Simulation summary

According to PBE0-D3(BJ)//ωB97X-D3(BJ), the gas-phase dissociative electron attachment e⁻ + YCl2(NHMe) → YCl2 + NHMe⁻ (remark: not checked against measurements) has a thermochemical threshold energy at 0 K of 3.61 eV.
At the rev-vdW-DF2 level, CH2CNCH2 adsorbed on Si-terminated CoSi2(111) shows a shortest bond from adsorbate C to surface Co of 2.02 Å, a shortest bond from adsorbate C to surface Si of 1.92 Å, a shortest bond from adsorbate N to surface Si of 1.90 Å, a C-H bond length within the adsorbate of 1.10 Å, a C-C bond length within the adsorbate of 1.46 Å and a longest C-N bond length within the adsorbate of 1.43 Å.
At the RPBE ΔSCF on r2SCAN+rVV10 geometries level, a C atom (in C4H4S; bonded to H and C, and to 3 Ru of the surface) of reacted thiophene (rearranged) on pristine ruthenium (0001) substrate (surface concentration Γ = 0.99 nm⁻²) (remark: its lab check passed, but had no case like this; other products may be lower) shows a core-level C 1s binding energy (from the Fermi level, calibrated to one measured line) of 284.19 eV.
At the transition-state theory on optB88-vdW//r2SCAN+rVV10 level, the reaction Hf(NMe2)4 → C8H23HfN4* + H* (by C-H scission; Hf(NMe2)4 = tetrakis(dimethylamido)hafnium) at a full inhibitor layer of 3-hexyne (bound by hexyne → C6H9* + ½ H2; 3.3 per nm²) on clean (110) surface of molybdenum (10 Pa gas pressure, 1.54 nm² cell) (remark: not checked against measurements; with estimated vibrations) shows a Arrhenius activation energy of the reaction from the adsorbed state (250 °C) of 2.31 eV, a log10 of the rate constant of the reaction from the adsorbed state in s⁻¹ (250 °C) of -13.1 and a log10 of the reaction probability per collision (250 °C) of -24.5.
According to r2SCAN+rVV10 on rescaled r2SCAN geometries, O trapped at a vacancy in Hf [P6_3/mmc, #194] (equilibrated vacancies, P_H2O = P_H2 = 1 bar, provided no compound phase forms) (remark: not checked against measurements; a site further from the vacancy may bind it more; beyond the dilute limit, so only a formal value) has a log10 of the solubility in O atoms per host atom (100 °C) of 15.6, a log10 of the solubility in O atoms per host atom (400 °C) of 8.1 and a log10 of the solubility in O atoms per host atom (800 °C) of 4.8.
According to transition-state theory on r2SCAN+rVV10, the reaction OH* + aniline → NHPh* + H2O on TiN(111), with a full layer of O in the places of the next N, and H on one O in three (0.93 nm² cell, gas at 10 Pa) (remark: this method missed its lab check on sticking probabilities) has a log10 of the net rate per site in s⁻¹, ignoring competing reactions (150 °C) of -30.8, a log10 of the net rate per site in s⁻¹, ignoring competing reactions (250 °C) of -25.1, a log10 of the net rate per site in s⁻¹, ignoring competing reactions (350 °C) of -21.2 and a log10 of the net rate per site in s⁻¹, ignoring competing reactions (450 °C) of -18.4.
At the r2SCAN+rVV10 level, tetragonal (P42/nmc) ZrO2 with Nd on 6.25% of the cation sites and compensating vacancies on 1.56% of the O sites (clamped to the polar phase's (111) plane at 0% biaxial strain, in its own lowest orientation, one quasi-random Zr30Nd2O63 cell) (remark: the tetragonal cell is distorted, and is tetragonal only on average) shows a density of 6.122 g/cm³ and an effective polar phonon frequency of 216 cm-1.
According to ωB97M-V/SMD//B3LYP-D4 with no outer waters and a literature proton hydration energy, the aqueous equilibrium [FeCl(H2O)5]⁺ ⇌ [FeCl(OH)(H2O)4] + H⁺ (remark: this method missed its lab check; the method's mean absolute error on like measurements is 4.1 log units) has a pKa at 25 °C of 9.1 and a standard Gibbs energy of reaction at 25 °C of 52.0 kJ/mol.
According to transition-state theory on r2SCAN+rVV10 (no better than guessing on published processes), the initial uptake of bis(cyclopentadienyl)dimethylhafnium after the inhibitor acetic acid (100 Pa; a full layer wherever it stays) on clean W(110) compared with amorphous SiO2 with an OH density of 4.1 nm⁻² (p_precursor = 10 Pa) (remark: this method missed its lab check on sticking probabilities; first steps on ideal surfaces, not a film's selectivity; one patch of a glass that a learned potential made; the limits are for a further step that takes 1 s or no time; the slab has a lower form; this approach missed its lab check on selectivity; uptake on SiO2 may be too low; uptake on W(110) may be too low) has a lower limit of log10 of the uptake rate on W(110) over that on SiO2 (150 °C) of -74.7, a lower limit of log10 of the uptake rate on W(110) over that on SiO2 (250 °C) of -60.8, a upper limit of log10 of the uptake rate on W(110) over that on SiO2 (150 °C) of -69.5 and a upper limit of log10 of the uptake rate on W(110) over that on SiO2 (250 °C) of -56.6.
According to RPBE at r2SCAN's lattice, the C_i–C_i complex in cubic diamond (C) (charge +1, C2h symmetry, local vibrational mode: the 3rd highest of 5 found about its light atoms, shared by the defect's C and C) (remark: the defect has a further local mode, which wasn't calculated) has a harmonic wavenumber of 1745 cm-1.
At the HSE06 ΔSCF on r2SCAN+rVV10 geometries level, an O atom (in C7H6O; bonded to C, and to Si of the surface) of reacted benzaldehyde (inserted into a surface Si-Si bond) on Cl/Si(100)-(2×1) (1 ML, one Cl per dimer atom) (surface concentration Γ = 0.85 nm⁻²) (remark: its lab check passed, but had no case like this; other products may be lower) shows a core-level O 1s binding energy (from the vacuum level of the adsorbate-free surface, calibrated to one measured line) of 537.29 eV.
According to rev-vdW-DF2, solid Ga2(C4H10N2O2)(Me)4 (C4H10N2O2 has SMILES CN([O-])CCN(C)[O-]) (molecular crystal, space group Pbcn, 4 formula units per primitive cell) has a density of 1.594 g/cm³, a shortest lattice constant of 7.496 Å, a middle lattice constant of 10.905 Å and a longest lattice constant of 16.191 Å.
According to harmonic transition-state theory on r2SCAN+rVV10//rev-vdW-DF2, the surface step CH2NC(CH3)NC* + O* → CHNC(CH3)NC* + OH* on the (0001) face of cobalt (remark: the same calculation in rev-vdW-DF2 missed its lab check on barriers; its magnetic state may differ from rev-vdW-DF2's) has a log10 of the forward rate constant in s⁻¹ (200 °C, per site at unit coverages) of 3.7, a log10 of the forward rate constant in s⁻¹ (300 °C, per site at unit coverages) of 5.4, a log10 of the forward rate constant in s⁻¹ (400 °C, per site at unit coverages) of 6.6 and a log10 of the backward rate constant in s⁻¹ (300 °C, per site at unit coverages) of 6.2.
At the r2SCAN+rVV10 level, the reaction Al-O + HF → Al-F + H-O of one molecule with one Al-O bond in amorphous Al2SiO5 (at one 1.75 Å bond picked as typical, with the attacked Al bonded to 4 O, and the leaving O to 3 Al at angles of 93° and 146° to the bond, with the molecule beside it, before it reacts) (remark: a learned potential made the glass) shows a distance from the attacked Al to the leaving O of 1.77 Å, a distance from the attacked Al to the molecule's F of 2.58 Å, a distance from the molecule's F to the transferred H of 1.02 Å and a distance from the leaving O to the transferred H of 3.41 Å.
At the LAK on r2SCAN geometries level, an O atom (bonded to 1 In and 2 Ga; 3.89 Å from the defect) at interstitial H (charge +1; as a hydroxyl; nearest metals Zn at 2.3 Å, Ga at 2.4 Å, Zn at 2.8 Å, In at 3.0 Å and Ga at 3.1 Å) in InGaZnO4 in the amorphous phase (remark: such values missed their lab check; a learned potential made the glass; the structure isn't a minimum in HSE06; includes a lasting rearrangement of the glass) shows a quadrupole coupling C_Q of ¹⁷O of 5.69 MHz.
At the PBEsol on r2SCAN geometries level, an extra Ge atom in organosilicate glass (SiCOH) with two methyl groups to three Si (charge +1, Fermi level at mid-gap, mean over cells' lowest sites) (remark: not checked against measurements; the glass is a bond-switching model) shows a solution energy (against bulk Ge) of 3.22 eV and a solution energy (against a free Ge atom) of -0.93 eV.